Computed values

Q: What does r2SCAN + T-matrix and Boltzmann transport give for a vacancy on O's site in ZnInGaO4 (space group R3m) (ordered model, (1 Ga + 3 Zn)-coordinated O site, neutral, 1e20 defects/cm³, averaged over directions) (remark: this method missed its lab check; the real, disordered material conducts heat much less well; probably a little high, from the phonon mesh; a lower structure may have been missed; this charge state may not be the stable one)?
A: The κL reduction at room temperature is 23 % and the extra thermal resistivity at room temperature is 12 m K/kW.

Q: What does ωB97M-V//r2SCAN+rVV10 give for the reaction [C2H3O2]* + MoO2Br2 → Br* + [C2H3O2]MoO2Br at a full inhibitor layer of acetic acid (bound by AcOH + OH* → C2H3O2* + H2O; 3.4 per nm²) on amorphous SiO2 surface with an OH density of 4.1 nm⁻² (cell footprint 1.45 nm²) (remark: not checked against measurements; one patch of a glass that a learned potential made; the by-product is still bonded; the slab has a lower form)?
A: The reaction energy ΔEr from isolated reactants to the intermediate before by-product release is 0.47 eV.